We ran HSE06 on r2SCAN geometries on an H atom (neighbours Ga at 1.75 Å (which has 4 O), Ga at 2.03 Å (3 O), Ga at 2.19 Å (3 O); nearest O at 2.33 and 2.64 Å) at an O vacancy holding one H (charge 0; as H on metal; the missing O was bonded to 3 Ga; nearest metals Ga at 1.3 Å, Ga at 1.7 Å, Ga at 2.8 Å, Ga at 3.3 Å and Ga at 3.5 Å) in amorphous Ga-Zn oxide (Ga:Zn = 5:1) (remark: not checked against measurements; a learned potential made the glass; this form is never the stable one in HSE06) and found that its ¹H a_iso is 161 MHz, its principal hyperfine parameter A_ii of ¹H (smallest in magnitude) is 149 MHz, its ¹H hyperfine interaction along the principal axis of second-strongest coupling is 150 MHz and its ¹H A-tensor principal value (largest by absolute value) is 183 MHz. We ran DFT (r2SCAN) on an H atom (neighbours Zn at 1.74 Å (which has 3 O), Ga at 1.76 Å (4 O); nearest O at 2.54 and 2.63 Å) at an O vacancy holding one H (charge 0; as H on metal; the missing O was bonded to 1 In, 1 Ga and 1 Zn; nearest metals Ga at 1.9 Å, In at 2.0 Å, Zn at 2.3 Å, In at 2.8 Å and Ga at 3.0 Å) in In-Ga-Zn oxide (amorphous, 3:2:1 metal atomic ratio) (remark: not checked against measurements; a learned potential made the glass; it may ionize in a larger cell; this form is never the stable one in HSE06) and found that its ¹H a_iso is 47.4 MHz, its principal hyperfine parameter A_ii of ¹H (smallest in magnitude) is 42.2 MHz, its ¹H hyperfine interaction along the principal axis of second-strongest coupling is 43.3 MHz and its ¹H A-tensor principal value (largest by absolute value) is 56.6 MHz. When an H atom (neighbours Ga at 1.64 Å (which has 3 O), In at 2.00 Å (4 O); nearest O at 2.61 and 2.70 Å) at an O vacancy holding two H (charge +1; as two H on metals; the missing O was bonded to 2 In and 1 Ga; nearest metals Ga at 1.7 Å, In at 2.0 Å, In at 2.4 Å, Ga at 3.3 Å and Zn at 3.9 Å) in a-InGaZnO4 at a low density of 4.75 g/cm³ is calculated with DFT (r2SCAN) (remark: a learned potential made the glass; the structure isn't a minimum in HSE06; this form is never the stable one in HSE06), the ¹H a_iso is 21 MHz, the principal hyperfine parameter A_ii of ¹H (smallest in magnitude) is 17.5 MHz, the ¹H hyperfine interaction along the principal axis of second-strongest coupling is 19.0 MHz and the ¹H A-tensor principal value (largest by absolute value) is 26.6 MHz. When an H that isn't a hydroxyl's at interstitial H (charge 0; with a neutral H atom or a hole on O) in In-Ga-Zn oxide (amorphous, 2:1:1 metal atomic ratio) is calculated with DFT (r2SCAN) (remark: a learned potential made the glass; such forms are almost never the stable ones; some sites ionize in HSE06), the isotropic part of the hydrogen-1 hyperfine tensor averaged over 5 sites is 789 MHz, the lowest ¹H A_iso among 5 sites is 561 MHz, the highest isotropic hyperfine constant a_iso of ¹H across 5 sites is 1127 MHz and the variability (1 SD) of the Fermi contact term of the ¹H hyperfine interaction across 5 sites is 215 MHz.